Computed values

When Cr1 Pt3 [P63/mmc] is calculated with MACE-MPA-0 (machine-learned potential), the elastic tensor component C44 is 48.72 GPa, the highest zone-center phonon frequency of the computed cell is 191.2 cm^-1, the Poisson's ratio νH in the Hill approximation is 0.342, the longitudinal sound velocity vl (polycrystalline) is 4.329 km s⁻¹, the transverse elastic wave velocity in the polycrystal is 2.121 km s⁻¹ and the elastic Debye temperature θD is 288.0 K.
When C7 Nb2 W5 [P-6m2] is calculated with MACE-MPA-0 (machine-learned potential), the elastic tensor component C44 is 162.3 GPa and the Poisson's ratio νH in the Hill approximation is 0.305.
We ran SevenNet-0 (machine-learned potential) on Ga1 Ge1 Mg4 Pt2 [P-6m2] and found that its elastic tensor component C44 is 25.54 GPa, its Poisson's ratio νH in the Hill approximation is 0.372, its longitudinal sound velocity vl (polycrystalline) is 4.178 km s⁻¹, its transverse elastic wave velocity in the polycrystal is 1.888 km s⁻¹ and its elastic Debye temperature θD is 241.6 K.
When Fe1 H3 Na1 [P63/mmc] is calculated with PET-OMat-S (machine-learned potential), the elastic tensor component C44 is 4.54 GPa and the Poisson's ratio νH in the Hill approximation is 0.284.
When ordered In0.5Ga1.5NAs [P3m1] is calculated with DFT-PBEsol, the elastic tensor component C44 is 28.02 GPa, the Poisson's ratio νH in the Hill approximation is 0.311, the longitudinal sound velocity vl (polycrystalline) is 4.839 km s⁻¹, the transverse elastic wave velocity in the polycrystal is 2.537 km s⁻¹ and the elastic Debye temperature θD is 324.8 K.
We ran SevenNet-0 (machine-learned potential) on HfGe2BiO8 [I-4m2] and found that its elastic tensor component C44 is 51.75 GPa, its Poisson's ratio νH in the Hill approximation is 0.328, its longitudinal sound velocity vl (polycrystalline) is 5.702 km s⁻¹, its transverse elastic wave velocity in the polycrystal is 2.883 km s⁻¹ and its elastic Debye temperature θD is 411.0 K.
When Ag4 Ta1 [I4/m] is calculated with SevenNet-0 (machine-learned potential), the elastic tensor component C44 is 33.77 GPa, the Poisson's ratio νH in the Hill approximation is 0.417, the longitudinal sound velocity vl (polycrystalline) is 3.468 km s⁻¹, the transverse elastic wave velocity in the polycrystal is 1.311 km s⁻¹ and the elastic Debye temperature θD is 169.3 K.
When Lu2 Mo1 O6 [I-42m] is calculated with PET-MAD-S 1.6 (machine-learned potential), the elastic tensor component C44 is 38.39 GPa, the Poisson's ratio νH in the Hill approximation is 0.350, the longitudinal sound velocity vl (polycrystalline) is 5.110 km s⁻¹, the transverse elastic wave velocity in the polycrystal is 2.455 km s⁻¹ and the elastic Debye temperature θD is 345.6 K.
We ran vdW-DF3-opt1 on K1 Te2 Tl1 [I4/mcm] and found that its elastic tensor component C44 is 14.07 GPa, its Poisson's ratio νH in the Hill approximation is 0.231, its longitudinal sound velocity vl (polycrystalline) is 2.517 km s⁻¹, its transverse elastic wave velocity in the polycrystal is 1.489 km s⁻¹ and its elastic Debye temperature θD is 152.7 K.
When Ca2 Lu1 O6 Sb1 [R-3] is calculated with MACE-MPA-0 (machine-learned potential), the elastic tensor component C44 is 74.68 GPa, the Poisson's ratio νH in the Hill approximation is 0.260, the longitudinal sound velocity vl (polycrystalline) is 6.277 km s⁻¹, the transverse elastic wave velocity in the polycrystal is 3.576 km s⁻¹ and the elastic Debye temperature θD is 499.5 K.
When F6 Na2 Ti1 [P-31m] is calculated with DFT (LDA), the elastic tensor component C44 is 43.00 GPa, the highest zone-center phonon frequency of the computed cell is 617.4 cm^-1, the Poisson's ratio νH in the Hill approximation is 0.312, the longitudinal sound velocity vl (polycrystalline) is 5.551 km s⁻¹, the transverse elastic wave velocity in the polycrystal is 2.903 km s⁻¹ and the elastic Debye temperature θD is 422.6 K.
When Hf4 Sc1 Zn5 [P4/mmm] is calculated with PET-OMat-S (machine-learned potential), the elastic tensor component C44 is 72.97 GPa, the Poisson's ratio νH in the Hill approximation is 0.322, the longitudinal sound velocity vl (polycrystalline) is 4.026 km s⁻¹, the transverse elastic wave velocity in the polycrystal is 2.063 km s⁻¹ and the elastic Debye temperature θD is 261.9 K.
When Pd1 Pt3 Se8 [R-3] is calculated with DFT (r2SCAN) (remark: doubtful: differences from other cells or methods may come from unequal k-meshes, smearings or other settings), the elastic tensor component C44 is 32.81 GPa.
When Li2CuTaTe4 [P-42m] is calculated with DFT (r2SCAN), the elastic tensor component C44 is 5.16 GPa, the highest zone-center phonon frequency of the computed cell is 355.5 cm^-1, the Poisson's ratio νH in the Hill approximation is 0.272, the longitudinal sound velocity vl (polycrystalline) is 2.077 km s⁻¹, the transverse elastic wave velocity in the polycrystal is 1.162 km s⁻¹ and the elastic Debye temperature θD is 120.5 K.
When Co1 Pd1 Ti1 Zr1 [P4mm] is calculated with PET-OMat-S (machine-learned potential), the elastic tensor component C44 is 38.28 GPa, the Poisson's ratio νH in the Hill approximation is 0.404, the longitudinal sound velocity vl (polycrystalline) is 4.818 km s⁻¹, the transverse elastic wave velocity in the polycrystal is 1.935 km s⁻¹ and the elastic Debye temperature θD is 259.9 K.
We ran MACE-MPA-0 (machine-learned potential) on Hf2 Ni1 Si2 [P4/mbm] and found that its elastic tensor component C44 is 132.8 GPa, its highest zone-center phonon frequency of the computed cell is 371.9 cm^-1, its Poisson's ratio νH in the Hill approximation is 0.271, its longitudinal sound velocity vl (polycrystalline) is 5.070 km s⁻¹, its transverse elastic wave velocity in the polycrystal is 2.843 km s⁻¹ and its elastic Debye temperature θD is 376.8 K.
We ran DFT-PBEsol on ferroelectric LiTaO3 [R3c] and found that its elastic tensor component C44 is 97.94 GPa, its Poisson's ratio νH in the Hill approximation is 0.219, its longitudinal sound velocity vl (polycrystalline) is 5.846 km s⁻¹, its transverse elastic wave velocity in the polycrystal is 3.507 km s⁻¹ and its elastic Debye temperature θD is 527.1 K. Experiment gives it a C44 of 96.8 GPa (single crystal, 298 K), a Poisson's ratio of 0.207 (trigonal, 298 K, Hill average of single-crystal elastic constants), a longitudinal speed of sound of 6.19 km/s, a transverse speed of sound of 3.514 km/s (trigonal, 298 K, Hill average of single-crystal elastic constants) and a Debye temperature of 452 K (single crystal, diffraction).
When SrCa8Bi6 [R-3] is calculated with PET-OMAD-S (machine-learned potential), the elastic tensor component C44 is 22.92 GPa, the Poisson's ratio νH in the Hill approximation is 0.294, the longitudinal sound velocity vl (polycrystalline) is 2.942 km s⁻¹, the transverse elastic wave velocity in the polycrystal is 1.588 km s⁻¹ and the elastic Debye temperature θD is 161.9 K.
When Fe3Pd5 [P4/mmm] is calculated with EAM (force field), the elastic tensor component C44 is 84.21 GPa, the Poisson's ratio νH in the Hill approximation is 0.361, the longitudinal sound velocity vl (polycrystalline) is 4.906 km s⁻¹, the transverse elastic wave velocity in the polycrystal is 2.285 km s⁻¹ and the elastic Debye temperature θD is 320.4 K.
When Bi2 O6 Sr1 Zr1 [R3] is calculated with SevenNet-l3i5 (machine-learned potential) (remark: doubtful: the cell is unstable against strain in DFT), the elastic tensor component C44 is 27.10 GPa, the Poisson's ratio νH in the Hill approximation is 0.384, the longitudinal sound velocity vl (polycrystalline) is 3.835 km s⁻¹, the transverse elastic wave velocity in the polycrystal is 1.664 km s⁻¹ and the elastic Debye temperature θD is 220.9 K.
We ran PET-OMat-S (machine-learned potential) on Hf6 P1 Si2 [P-62m] and found that its elastic tensor component C44 is 88.67 GPa, its Poisson's ratio νH in the Hill approximation is 0.287, its longitudinal sound velocity vl (polycrystalline) is 4.526 km s⁻¹, its transverse elastic wave velocity in the polycrystal is 2.474 km s⁻¹ and its elastic Debye temperature θD is 310.1 K.
When Ga1 Rh2 V1 [I4/mmm] is calculated with MACE-MPA-0 (machine-learned potential), the elastic tensor component C44 is 82.88 GPa, the Poisson's ratio νH in the Hill approximation is 0.323, the longitudinal sound velocity vl (polycrystalline) is 5.569 km s⁻¹, the transverse elastic wave velocity in the polycrystal is 2.846 km s⁻¹ and the elastic Debye temperature θD is 395.6 K.
We ran rigid-ion Morse (force field) on O3 Si1 Sr1 [R-3m] and found that its elastic tensor component C44 is 47.52 GPa, its highest zone-center phonon frequency of the computed cell is 947.8 cm^-1, its Poisson's ratio νH in the Hill approximation is 0.298, its longitudinal sound velocity vl (polycrystalline) is 7.135 km s⁻¹, its transverse elastic wave velocity in the polycrystal is 3.828 km s⁻¹ and its elastic Debye temperature θD is 566.0 K.
When C1 Co4 Ga2 Mn2 [I4/mmm] is calculated with PET-OMat-S (machine-learned potential), the elastic tensor component C44 is 91.37 GPa, the Poisson's ratio νH in the Hill approximation is 0.299, the longitudinal sound velocity vl (polycrystalline) is 5.777 km s⁻¹, the transverse elastic wave velocity in the polycrystal is 3.091 km s⁻¹ and the elastic Debye temperature θD is 459.4 K.